Calculated properties

When MoPtTi2 (P4/mmm) is calculated with DFT (PBEsol), the density of states within about 0.2 eV of the Fermi energy is 0.710 states/eV per atom, the G_Hill is 57.24 GPa, the E_Hill is 156.9 GPa, the elastic constant C13 is 135.7 GPa, the elastic constant C33 is 336.6 GPa and the elastic constant C44 is 48.42 GPa. When TaPd (P4/nmm) (+1.5% biaxial strain in the (001) plane) is calculated with DFT (r2SCAN), the density of states within about 0.2 eV of the Fermi energy is 0.506 states/eV per atom, the mean carrier speed at the Fermi energy is 4.721 10⁵ m/s, the E(ε) − E(0) is 6.912 meV per atom and the average in-plane normal stress (+ tensile, − compressive) is 4.534 GPa. When AuBiCa (P63mc) (+3% equibiaxial strain in (0001), other strain components zero) is calculated with DFT (LDA), the density of states within about 0.2 eV of the Fermi energy is 0.222 states/eV per atom. When AsFeNi5 (P4/mmm) is calculated with DFT (LDA), the density of states within about 0.2 eV of the Fermi energy is 0.543 states/eV per atom, the spin polarisation of the electronic states near the Fermi level is -22.61 % and the highest spin moment of any atom is 2.867 μB. We ran DFT (PBEsol) on Co5MgV4 (P4/mmm) (remark: doubtful) and found that its density of states within about 0.2 eV of the Fermi energy is 0.998 states/eV per atom and its highest spin moment of any atom is 1.221 μB. When LuCu4 (I4/m) is calculated with HSE03, the density of states within about 0.2 eV of the Fermi energy is 0.288 states/eV per atom. When CCdNi2Ru (P4/mmm) is calculated with DFT (PBEsol), the density of states within about 0.2 eV of the Fermi energy is 0.413 states/eV per atom, the G_Hill is 100.9 GPa, the E_Hill is 263.7 GPa, the elastic constant C11 is 354.1 GPa, the elastic constant C12 is 168.8 GPa and the elastic constant C13 is 125.7 GPa. We ran DFT (PBEsol) on Ir5TaV4 (P4/mmm) and found that its density of states within about 0.2 eV of the Fermi energy is 1.040 states/eV per atom. When BaGe2Ni (Cmcm) (in the unit cell of BaNiSn2) is calculated with HISS, the density of states within about 0.2 eV of the Fermi energy is 0.440 states/eV per atom. When FeGePrSi (Amm2) (-3% [001] uniaxial strain) is calculated with DFT (PBEsol), the density of states within about 0.2 eV of the Fermi energy is 1.737 states/eV per atom, the spin polarisation of the electronic states near the Fermi level is 70.23 %, the highest spin moment of any atom is 1.956 μB, the E(ε) − E(0) is 7.702 meV per atom and the uniaxial stress (tension positive) is -4.978 GPa. When Al2Cd2O4Se (P-3m1) is calculated with r²SCAN+D3(BJ), the density of states within about 0.2 eV of the Fermi energy is 0.070 states/eV per atom. When ordered Nb2W2.5Mo0.5 (P4/mmm) is calculated with WC, the density of states within about 0.2 eV of the Fermi energy is 0.501 states/eV per atom. When Nb3S5Se (P3m1) (in the unit cell of Re3S5Se) is calculated with r²SCAN+rVV10, the density of states within about 0.2 eV of the Fermi energy is 0.864 states/eV per atom. When WCo (Pmma) is calculated with BLYP, the density of states within about 0.2 eV of the Fermi energy is 0.931 states/eV per atom and the mean carrier speed at the Fermi energy is 3.733 10⁵ m/s. When CuSn2Te3 (Immm) (+3.6% [100] uniaxial strain) is calculated with vdW-DF3-opt2, the density of states within about 0.2 eV of the Fermi energy is 0.429 states/eV per atom. We ran OFR2 on IrO4Ru (Cmmm) (+2% [010] uniaxial strain) and found that its density of states within about 0.2 eV of the Fermi energy is 0.472 states/eV per atom, its E(ε) − E(0) is 5.340 meV per atom and its uniaxial stress (tension positive) is 8.296 GPa. When Co4MoNi2W (Cmmm) is calculated with hybrid DFT (HSE06), the density of states within about 0.2 eV of the Fermi energy is 0.525 states/eV per atom. When PuRu2 (Fd-3m) is calculated with SOGGA, the density of states within about 0.2 eV of the Fermi energy is 2.475 states/eV per atom, the spin polarisation of the electronic states near the Fermi level is 56.24 % and the highest spin moment of any atom is 4.711 μB. When Au4Cu3Zn (I4/mmm) is calculated with DFT (LDA), the density of states within about 0.2 eV of the Fermi energy is 0.303 states/eV per atom. We ran DFT (PBEsol) on LaNiRuGe2 (I-4m2) and found that its density of states within about 0.2 eV of the Fermi energy is 0.571 states/eV per atom, its G_Hill is 66.40 GPa, its E_Hill is 169.3 GPa, its elastic constant C11 is 204.5 GPa, its elastic constant C12 is 93.19 GPa and its elastic constant C13 is 95.47 GPa. We ran DFT (LDA) on CoSi2Zr2 (Immm) and found that its density of states within about 0.2 eV of the Fermi energy is 0.620 states/eV per atom. When PdSe2Zr6 (P-62m) (under an applied pressure of 5 GPa) is calculated with vdW-DF3-opt2, the density of states within about 0.2 eV of the Fermi energy is 0.577 states/eV per atom. We ran r²SCAN+SOC on Ag5In4Ni (C2/m) (+1.2% (001) biaxial strain) and found that its density of states within about 0.2 eV of the Fermi energy is 0.420 states/eV per atom. We ran DFT (r2SCAN) on AlRhU (P-62m) and found that its density of states within about 0.2 eV of the Fermi energy is 0.971 states/eV per atom, its spin polarisation of the electronic states near the Fermi level is 45.07 % and its highest spin moment of any atom is 2.009 μB. Experimentally, it has an ordered moment of 0.94 μB (ZrNiAl type, for U, polarized neutron diffraction). We ran DFT (r2SCAN) on Co5Fe2Ni3 (P3m1) (in the unit cell of Ru2Co5Ni3) and found that its density of states within about 0.2 eV of the Fermi energy is 0.856 states/eV per atom, its spin polarisation of the electronic states near the Fermi level is -68.55 % and its highest spin moment of any atom is 2.878 μB. We ran mBEEF on Ni3AgCu4 (P2/m) and found that its density of states within about 0.2 eV of the Fermi energy is 0.552 states/eV per atom, its spin polarisation of the electronic states near the Fermi level is -39.90 % and its highest spin moment of any atom is 0.721 μB. We ran r²SCAN+SOC on AsP3Pd2Sr (Imm2) and found that its density of states within about 0.2 eV of the Fermi energy is 0.163 states/eV per atom. We ran DFT (PBEsol) on CaCoNiSi2 (I-4m2) (on the lattice of CaCoNiGe2) and found that its density of states within about 0.2 eV of the Fermi energy is 0.692 states/eV per atom, its spin polarisation of the electronic states near the Fermi level is -2.35 %, its highest spin moment of any atom is 0.419 μB, its magnetocrystalline anisotropy energy (MAE, easy axis positive) is -0.001 meV per atom, its magnetocrystalline anisotropy energy per unit volume (positive values favor an easy axis) is -0.008 MJ/m³ and its orbital magnetic moment of the most magnetic element is 0.029 μB. We ran hybrid DFT (HSE06) on GaTi2Zn (P4/mmm) (+3.6% equibiaxial strain in (001), other strain components zero) and found that its density of states within about 0.2 eV of the Fermi energy is 0.492 states/eV per atom. When Ti4GaC2O (P-6m2) is calculated with OFR2, the density of states within about 0.2 eV of the Fermi energy is 0.373 states/eV per atom. When AuNi2InSn4 (P-3m1) is calculated with hybrid DFT (HSE06), the density of states within about 0.2 eV of the Fermi energy is 0.356 states/eV per atom. We ran r²SCAN+D3(BJ)-ATM+SOC on Ag2Te3 (R-3m) and found that its density of states within about 0.2 eV of the Fermi energy is 0.560 states/eV per atom.